{"formula": "VRhSb", "sg": "F-43m", "case": "neutral Rh vacancy, 24-atom simulation cell, with respect to the elemental phases", "xc": "optPBE-vdW", "remark": "doubtful: it includes the strain energy of another functional's geometry", "E_form [eV]": 1.1}
{"formula": "K2PbSSe", "sg": "P21/m", "xc": "optB88-vdW", "directionally averaged hole effective mass (harmonic mean) [mₑ]": 0.870}
{"formula": "TiTa2Ru5Al2(110) slab", "sg": "P4/mmm", "case": "8.7 Å thick film", "xc": "DFT-PBEsol", "electronic DOS in a window of about ±0.2 eV centered on the Fermi energy [states/eV per atom]": 0.706}
{"formula": "K2ScBiTe4", "sg": "P2/m", "case": "substitutional Se on the Te site (next to 2 Bi, 3 K and 1 Sc), 1/16 substitution", "xc": "DFT (r2SCAN)", "length of lattice vector a [angstrom]": 7.720, "b-axis lattice constant [angstrom]": 4.416, "cell parameter along the c axis [angstrom]": 8.511, "average bond length at the dopant site (6 nearest neighbors) [angstrom]": 3.190, "volumetric strain based on volume per atom [%]": -1.155}